DFT results

formula  symmetry  system  functional  remark  result
Rb4IrO4  I4/m  (100) surface, 4.1 Å film  HSE  not the ground state  average nearest-neighbour interatomic distance 2.320 angstrom; geometric slab thickness excluding atomic radii 3.797 angstrom; minimum interatomic distance 1.899 angstrom
Th3Pt4  R-3, No. 148  neutral V_Pt defect (site 3 of 3), 28-atom host supercell  r²SCAN  -  mean outward displacement of first-shell atoms from the defect site -0.026 angstrom; displacement d_max of the most displaced host atom 0.222 angstrom
Cu3Sn  Pm-3m, No. 221  (111)-oriented surface, slab thickness = 4.4 Å  LDA  -  D(E) averaged from about 0.2 eV below to about 0.2 eV above E_F 0.527 states/eV per atom
Ta2NbV2N5  P3m1, No. 156  neutral Vac_N defect (site 4 of 5), 40-atom supercell, elemental reference states  r2SCAN+D3(BJ)-ATM  -  formation enthalpy 4.7 eV